DFT results

## Ga₄Te₃Se₃ in P1
DFT-LDA results
hole mass (harmonic mean over directions): 0.260 m_e
energy of mixing from Ga2Se3 and Ga2Te3 in the Cc structure: 9.568 meV/atom

## ScAl4N5 in I-4m2
AK13 results
remark: doubtful
hole mass (harmonic mean over directions): 1.472 m_e

## BeZn₂S₃ in Imm2
TASK results
hole mass (harmonic mean over directions): 0.517 m_e

## CdZn₆Se₇ in R3m
DFT (PBEsol) results
hole mass (harmonic mean over directions): 0.336 m_e

## Bi₃SbS₄Te₂ in Pm
r2SCAN+D3(BJ) results
remark: doubtful
hole mass (harmonic mean over directions): 0.628 m_e

## MgHfO3 in R-3
DFT (PBEsol) results
remark: doubtful
hole mass (harmonic mean over directions): 2.106 m_e

## Mg3Zn5S5Se3 in P3m1
DFT (PBEsol) results
hole mass (harmonic mean over directions): 0.391 m_e
shear modulus (Hill average): 24.80 GPa
Young's modulus (Hill average): 65.97 GPa
elastic constant C11: 101.3 GPa
elastic constant C12: 51.56 GPa

## Cu4SiGeS6 in Cm
TASK results
remark: doubtful: the gap is so narrow that the bands may be inverted
hole mass (harmonic mean over directions): 1.150 m_e

## BaAsO₃ in Fm-3m
r2SCAN meta-GGA results
remark: doubtful
hole mass (harmonic mean over directions): 0.631 m_e

## CdPb₂SSe₂ in Cmc2₁
DFT (PBEsol) results
remark: doubtful: two programs disagree under PBEsol
hole mass (harmonic mean over directions): 0.353 m_e

## RbLi₂InCl₆ in R-3
DFT (PBEsol) results
remark: doubtful
hole mass (harmonic mean over directions): 1.578 m_e

## LuSc₂InGaN₅ in Imm2
DFT (PBEsol) results
remark: doubtful
hole mass (harmonic mean over directions): 0.466 m_e

## Bi₄AsPSe₃S in Cm
HISS results
hole mass (harmonic mean over directions): 0.260 m_e

## Ge₂LaNbO₆ in R3
rVV10 results
hole mass (harmonic mean over directions): 1.599 m_e

## Sc₃Al₃N₂O₆ in C2/m
EV93 results
hole mass (harmonic mean over directions): 1.589 m_e

## Ca2CuO2I in R-3m
r2SCAN meta-GGA results
hole mass (harmonic mean over directions): 0.729 m_e

## NaSr₂LiCl₆ in R3
DFT (PBEsol) results
hole mass (harmonic mean over directions): 1.450 m_e
shear modulus (Hill average): 9.43 GPa
Young's modulus (Hill average): 24.67 GPa
elastic constant C11: 36.69 GPa
elastic constant C12: 19.69 GPa

## P₄O₂S₂TeSe in Cm
DFT (PBEsol) results
hole mass (harmonic mean over directions): 0.381 m_e

## CsRbCdMg₂O₄ in Cm
r2SCAN meta-GGA results
remark: doubtful
hole mass (harmonic mean over directions): 2.276 m_e

## BaSrAg2S2Se in Cm
r2SCAN meta-GGA results
remark: doubtful
hole mass (harmonic mean over directions): 0.915 m_e

## Rb₂CdI₃Cl in Immm
DFT-LDA results
remark: doubtful
hole mass (harmonic mean over directions): 1.273 m_e

## KInS₂ in P3m1
DFT-LDA results
hole mass (harmonic mean over directions): 0.871 m_e

## Cd₃HgSSe₃ in Amm2
LAK results
hole mass (harmonic mean over directions): 0.213 m_e

## Pb₆SnTe₇ in R-3m
r2SCAN meta-GGA results
remark: doubtful
hole mass (harmonic mean over directions): 0.133 m_e